compound	system	method	remark	net s spin on the atom (in its PAW sphere) [electrons]
amorphous form of InGaZnO$_4$	H atom (neighbours Zn at 1.64 Å (which has 3 O), In at 1.98 Å (5 O); nearest O at 2.70 and 2.76 Å) at an O vacancy holding one H (charge 0; as H on metal; the missing O was bonded to 3 In and 1 Zn; nearest metals Zn at 1.8 Å, In at 2.2 Å, In at 2.4 Å, In at 2.6 Å and Zn at 3.0 Å)	r2SCAN meta-GGA	a learned potential made the glass; it may ionize in a larger cell; this form is never the stable one in HSE06	0.002